First-principles data

Q: What does PET-MAD-S 1.6 (machine-learned potential) give for BaLi4Sb2 [R-3m, No. 166]?
A: The bulk modulus B0 is 29 GPa.

Q: What does PET-OMAD-S (machine-learned potential) give for V3Ga3Al2 [Pmmm, No. 47]?
A: The bulk modulus B0 is 135 GPa.

Q: What does BLYP give for TaZnAl2 [I4/mmm, No. 139]?
A: The bulk modulus B0 is 115 GPa.

Q: What does EAM (force field) give for Ag6Cu [R-3, No. 148]?
A: The bulk modulus B0 is 113 GPa.

Q: What does MACE-MPA-0 (machine-learned potential) give for Ta2Co3Si [P63/mmc, No. 194]?
A: The bulk modulus B0 is 255 GPa.

Task: estimate the HSE result for Cs2NiIClBr2 [Pm, No. 6] (fixed Cs2PtIClBr2 cell).
Answer: bulk modulus B0 8 GPa

Task: estimate the r²SCAN result for D1a WNi4.
Answer: bulk modulus B0 262 GPa

Q: What does AM05 give for Mg2ZnBN3 [P63/mmc]?
A: The bulk modulus B0 is 118 GPa.

Q: What does GGA-PBEsol give for magnesium hexafluorostannate [R-3, No. 148]?
A: The bulk modulus B0 is 18 GPa.

Task: estimate the PET-OMat-S (machine-learned potential) result for Ge5C3 [P-43m].
Answer: bulk modulus B0 125 GPa

Task: estimate the HSE result for CaAl2Bi2 [P63/mmc].
Answer: bulk modulus B0 43 GPa

Q: What does MACE-MPA-0 (machine-learned potential) give for Mg2CoPN4 [I-42m, No. 121]?
A: The bulk modulus B0 is 169 GPa.